Calculated properties

Crystal; Space group; System; Functional; Remark; Result
Ni3IrTi4; R-3m; biaxial ε_∥ = +1.6%, (0001) plane; optB88-vdW; -; density of states within about 0.2 eV of the Fermi energy 1.313 states/eV per atom
Ta2MgB6; P6/mmm; -; PBEsol; -; "density of states within about 0.2 eV of the Fermi energy 0.147 states/eV per atom; Hill shear modulus 242.7 GPa; E_Hill 558.9 GPa; c11 628.7 GPa; c12 87.35 GPa; c13 124.6 GPa"
TaPt2; Immm; -; r2SCAN; -; "density of states within about 0.2 eV of the Fermi energy 0.501 states/eV per atom; average Fermi velocity 6.291 10⁵ m/s"
Hf3Y4; I4/mmm; -; PBEsol; doubtful: the average over energy may be far from the value at the Fermi level itself, and can even change the other way; density of states within about 0.2 eV of the Fermi energy 1.564 states/eV per atom
Nb3W2Mo3; Immm; -; r²SCAN+rVV10; -; density of states within about 0.2 eV of the Fermi energy 0.440 states/eV per atom
Co3FeGe; Cmcm; -; r²SCAN+rVV10; -; "density of states within about 0.2 eV of the Fermi energy 0.531 states/eV per atom; DOS spin polarization near E_F -38.20 %; max. atomic spin moment m_s 3.038 μB"
TiRhCu2; I4/mmm; +3% uniaxial strain along [100]; r²SCAN-L; -; "density of states within about 0.2 eV of the Fermi energy 0.443 states/eV per atom; average Fermi velocity 3.630 10⁵ m/s"
Al2MgB6; P6/mmm; -; r2SCAN; -; density of states within about 0.2 eV of the Fermi energy 0.084 states/eV per atom
Sn6AuCu; R-3; -; PBEsol; -; density of states within about 0.2 eV of the Fermi energy 0.452 states/eV per atom
Sn2AuNi3Sb; Cm; -; AM05; -; density of states within about 0.2 eV of the Fermi energy 0.477 states/eV per atom
I; I4/mmm; -; rVV10; -; density of states within about 0.2 eV of the Fermi energy 0.513 states/eV per atom
Pd2W3; I4/mmm; biaxial ε_∥ = +3%, (110) plane; TM; -; density of states within about 0.2 eV of the Fermi energy 0.762 states/eV per atom